Compound; Case; Theory; Remark; Core-level Zn 2p binding-energy shift (relative to its element's mean in the defect-free film) [eV]
amorphous InGaZnO4 (cooled at 270 K/ps); "Zn atom (with a share of the trapped electrons; neighbours O at 1.98, 2.12 and 2.14 Å; nearest metal Zn at 2.57 Å; 1.67 Å from the defect) at an O vacancy (charge 0; the missing O was bonded to 1 In and 2 Zn; nearest metals Zn at 1.7 Å, Zn at 1.7 Å, In at 2.5 Å, Ga at 3.6 Å and Zn at 3.6 Å)"; LAK ΔSCF on r2SCAN geometries; "not checked against measurements; a learned potential made the glass"; -0.34